Cs4GaCl5 in I4 / r²SCAN / r2SCAN gap without the coupling: 4.31 eV
SrTcH9 in P63/mmc / r²SCAN / r2SCAN gap without the coupling: 3.63 eV
C32H30N4O10 in P-1 / r²SCAN / r2SCAN gap without the coupling: 3.04 eV
Zr2FePdSb2 in I-42d / r²SCAN / r2SCAN gap without the coupling: 0.86 eV
Cs4HgSb2 in R-3m / r²SCAN / r2SCAN gap without the coupling: 1.18 eV
Y6MgSi2Se14 in P3 / r²SCAN / r2SCAN gap without the coupling: 2.29 eV
Rb3CaPb2Cl9 in P-3m1 / r²SCAN / r2SCAN gap without the coupling: 3.82 eV
TiAuAl in F-43m / r²SCAN / r2SCAN gap without the coupling: 0.85 eV
Y3BiO3 in C2/m / r²SCAN / r2SCAN gap without the coupling: 0.48 eV
CsHgIrF6 in P312 / r²SCAN / r2SCAN gap without the coupling: 1.16 eV
CaCe(BO3)2 in R-3 / r²SCAN / r2SCAN gap without the coupling: 2.02 eV
CsAg2BiCl6 in R3 / r²SCAN / r2SCAN gap without the coupling: 2.89 eV